Simulation summary

The Ca_Sr defect (14-fold site) in orthorhombic Sr3Pd in Cmcm, No. 63 (site fraction 1/18) was studied in HSE06, where its energy of substitution equals 0.0 eV.
Ca substituting for In in InSiTe3 in P-31m (1 in 6) was studied in LDA (remark: doubtful: it includes the strain energy of another functional's geometry), where its energy of substitution equals -1.9 eV.